Calculated properties

CMoW (101̄0) surface in P3̄m1, no. 164, 7.9 Å thin film
functional: LDA
D(E) averaged from about 0.2 eV below to about 0.2 eV above E_F: 0.660 states/eV per atom